## H2Se adsorbed on bare W(110), coverage 0.88 per nm², intact
rev-vdW-DF2 results
remark: at best metastable, as a reacted form is lower in r2SCAN+rVV10
shortest Se-W bond length between adsorbate and surface: 2.61 Å